r2SCAN+SOC predicts that CCuY (space group P42/mmc, tetragonal) has an average volume per atom of 16 A^3/atom. RS-DDH predicts that Te substituting for S (site 4 of 4) in weissbergite (TlSbS2) (space group P-1) (1 in 16) has a calculated maximum bandgap in the neighbourhood of the Fermi energy of 1.290 eV and a calculated HOMO-LUMO gap of 1.290 eV. In the lab, undoped TlSbS2 (P-1) shows a band gap of 1.56 eV (300 K, indirect, reflectivity). r2SCAN+rVV10 predicts that the (11-20) surface of Al5P3AsSb (space group R3m) (4.0 Å film) has a calculated lowest direct band-gap energy E_dir of 2.243 eV. GGA-PBEsol predicts that a (10-11)-oriented slab of In4PdPt2 (thickness t ≈ 7 Å (ordered-cell indices), Ga substitution at the outermost In sites) has an average nearest-neighbor distance of 2.575 Å, a separation of the outermost nuclei along the surface normal of 4.568 Å and a d_NN between a substituted site and the rest of the film of 2.524 Å. GGA-PBEsol gives the Co_Nb defect in A15 triniobium aluminide (space group Pm-3n, cubic) (1 of 24 replaced) a ΔE_sub of 0.0 eV. PBEsol+DMFT gives monoclinic tricobalt tetraselenide a largest screened d-shell local moment in the paramagnetic phase of 0.904 μB, a largest equal-time local magnetic moment of any d shell of 1.608 μB and a ratio of the quasiparticle effective mass to the band mass of 1.956. r²SCAN gives orthorhombic antiperovskite Ba3GeO(001) surface (3.7 Å slab) a conduction band minimum below the vacuum level of 2.0 eV. HSE predicts that InSTi2(11-20) surface (space group R3m, rhombohedral) (6.7 Å slab) (remark: doubtful: it includes the strain energy of another functional's geometry) has a surface energy γ of 1.2 J m⁻². HSE06+D3(BJ) gives an ultrathin sheet of Pt2SSe5Ta (space group Cm, monoclinic) (1-layer slab) a calculated bandgap of 0.0 eV. HSE gives Ba2MgSn6 (space group P-3m1, trigonal) (remark: doubtful: it includes the strain energy of another functional's geometry) a formation energy of -0.4 eV/atom. r2SCAN+rVV10 predicts that the Cu_Ir defect in IrZr3 (space group C2, monoclinic) (1 of 8 replaced) has an electronic density of states near the Fermi level (within about 0.4 eV) of 1.082 states/eV per atom. PET-OMat-S (machine-learned potential) predicts that HgMnSe2(11-20) surface (space group R-3m, rhombohedral) (8.4 Å slab) has a surface energy γ of 0.4 J m⁻². r2SCAN+rVV10 predicts that Al3CoNi2Ru2(11-20) surface (space group R3m, rhombohedral) (10.2 Å slab) has a vacuum work function of 4.9 eV. SevenNet-l3i5 (machine-learned potential) predicts that Cu2NiP3V18 (space group P3, trigonal) (remark: doubtful: it includes the strain energy of another functional's geometry) has a formation energy of -0.3 eV/atom. GGA-PBEsol gives the neutral Fe_Al defect in Al2CoFe4 (space group R-3m, rhombohedral) (simulation box of 28 atoms) an electronic density of states near the Fermi level (within about 0.4 eV) of 0.956 states/eV per atom, a spin polarization P close to the Fermi level of 13.98 %, a cell spin magnetic moment of 34.09 μB and a maximum spin magnetic moment on a single atom of 2.425 μB. GFN1-xTB (tight binding) gives C3Ge3Si4 (space group Cm, monoclinic) an electronic density of states near the Fermi level (within about 0.4 eV) of 0.210 states/eV per atom.